Calculated properties

We ran rev-vdW-DF2 on an adsorbed Mo monomer on Si(100)-(2×1) with one Cl at each end of every surface dimer (incl. any reaction with the surface) (remark: the same calculation in r2SCAN+rVV10 missed its lab check; an atom lies within the surface; it reacts with the surface, and a lower structure may well be missing) and found that its binding energy against the free atom (positive if bound) is 3.75 eV.

We ran rev-vdW-DF2 on a single Cu adatom on monolayer MoS<sub>2</sub> (unreacted with the surface) (remark: the same calculation in r2SCAN+rVV10 missed its lab check) and found that its binding energy against the free atom (positive if bound) is 1.40 eV.

When an isolated Ti atom on TiN(111) capped with a complete layer of F on the lattice sites of the next N layer (incl. any reaction with the surface) is calculated with r²SCAN+rVV10 (remark: this method missed its lab check; it reacts with the surface, and a lower structure may well be missing; an idealized termination), the binding energy against the free atom (positive if bound) is 2.52 eV.

When a single W adatom on α-cristobalite SiO2(101) with 4.9 Cl per nm² (unreacted with the surface) is calculated with rev-vdW-DF2 (remark: the same calculation in r2SCAN+rVV10 missed its lab check; rests on an intact structure that is metastable against reacting with the surface), the binding energy against the free atom (positive if bound) is 0.31 eV.